Within r2SCAN, the Zr_Ti defect (site 2 of 2) in NiTi3S6 (space group #163) (1 in 12) is found to have a substitution energy of -0.36 eV.
The Ga_Be defect in BeSr3N2O (space group #123) (1 in 4) was studied in MS1, where its substitution energy equals 2.28 eV.
The Ti_Sc defect in GaInScN3 (space group #9) (1 in 6) was studied in HSE06, where its substitution energy equals 1.53 eV.
Within MACE-MPA-0+D3(BJ) (machine-learned potential), rubidium on the potassium site (site 1 of 2) in KSe (space group P-62m, No. 189) (1 in 18) is found to have a substitution energy of 0.09 eV.
Nb substituting for Cr in Cr3Si (space group Pm-3n) (1 in 24) was studied in LDA (remark: doubtful: it includes the strain energy of another functional's geometry), where its substitution energy equals 0.75 eV.
The Al_In defect in InCo2Y (space group #51) (1 in 8) was studied in r2SCAN, where its substitution energy equals 0.03 eV.
The Pt_Ni defect (next to 4 Co and 4 Ni) in Ni5Co5Y2 (space group #47) (1 in 10) was studied in r2SCAN, where its substitution energy equals -1.25 eV.
The Mn_Pd defect (site 2 of 3) in Cu3Au2Pd3 (space group #47) (1 in 12) was studied in MACE-MPA-0 (machine-learned potential), where its substitution energy equals 0.10 eV.